Task: estimate the r2SCAN meta-GGA result for H at the Σ13 (431)[-111] symmetric tilt grain boundary in bcc Mo (most stable interstitial site, one solute atom per 1.01 nm²) (remark: this method missed its lab check).
Answer: segregation energy from an interstitial site in bulk Mo (negative if bound) -0.78 eV